DFT results

α-cristobalite SiO2(101) with 4.9 NH2 per 100 Å², etch step (*O)3Si(NH2) + HF(g) → (*O)2SiF(NH2) + *OH (HF breaking the Si-O back bond, with a neighbouring group of the surface as the proton's relay), in-plane cell area of 1.63 nm² by transition-state theory on HSE06-D3(BJ)//r2SCAN+rVV10 (remark: r2SCAN+rVV10 missed its lab check on barriers; the surface is metastable, as it has a lower form) → common logarithm of the rate in s⁻¹ per empty site for crossing the barrier from the gas at 1 Torr and 250 °C -6.1, common logarithm of the rate in s⁻¹ per empty site for crossing the barrier from the gas at 1 Torr and 600 °C -2.8, log10 of the rate constant in s⁻¹ for reaction from the adsorbed state at 25 °C -13.0, log10 of the rate constant in s⁻¹ for reaction from the adsorbed state at 250 °C -2.0, log10 of the rate constant in s⁻¹ for reaction from the adsorbed state at 600 °C 3.8
Be and Ti co-doped wurtzite AlN (8.33% and 8.33% of cation sites, respectively), stress-free, single Al40Be4Ti4N48 special quasirandom structure, collective polarization reversal through the hexagonal-BN-like intermediate by r2SCAN+rVV10 → mean displacement of the anion sublattice relative to the cation sublattice 1.136 Å, anion effective charge Z_eff averaged over its displacement -2.98 e
SiH3(NiPr2) adsorbed on aminated monoclinic HfO2(001), with 3.8 bridging NH2 and 3.8 bridging OH per nm², coverage 0.95 per nm², intact by ωB97M-V//r2SCAN+rVV10 (remark: not checked against measurements; the surface is metastable, as it has a lower form) → binding energy to the surface (negative if bound) -0.82 eV
rutile GeO2 (P42/mnm) with Zr on 6.25% of the Ge sites (2.2×10²¹ cm⁻³), periodic array of neutral dopants, at the undoped r2SCAN lattice, no spin-orbit coupling by TASK on r2SCAN geometries (remark: not checked against measurements) → rms electron–defect scattering matrix element of the dopant multiplied by supercell volume Ω, for q = 0.90 Å⁻¹ at 1.89 eV from the conduction band edge 19 eV Å³